Formula; Space group; Case; Theory; Result
Ba1 Pd2 Sb2; P4/nmm, no. 129; r2SCAN structure; DFT-r2SCAN; "product ρλ of resistivity and mean free path (constant mean free path, along a) 12.8 ×10⁻¹⁶ Ω m²; product ρλ of resistivity and mean free path (constant mean free path, along c) 71.6 ×10⁻¹⁶ Ω m²; product ρλ of resistivity and mean free path (constant mean free path, from the conductivity's mean over directions) 17.6 ×10⁻¹⁶ Ω m²"
the reaction HCOOH* → CHOH* + O* on Rh(211); -; -; rev-vdW-DF2; "O-C distance in the transition state (breaking bond) 2.02 Å; magnitude of the transition state's imaginary frequency (rigid slab) 329 cm-1; net Bader charge on the adsorbate in the transition state -0.52 e; zero-point correction to the forward barrier -0.05 eV"